{"formula": "solid La(C12H24N3)3 (C12H24N3 has SMILES CC(C)N=C([N-]C(C)C)N1CCCCC1)", "case": "molecular solid, P-1, 2 f.u. per primitive cell, assumed isostructural with the cerium analogue", "xc": "rev-vdW-DF2", "d_avg(La–N) [Å]": 2.533, "intermolecular d_min(H···H) [Å]": 2.18, "shortest intermolecular d(C···H) [Å]": 2.84, "intermolecular d_min(C···C) [Å]": 3.53}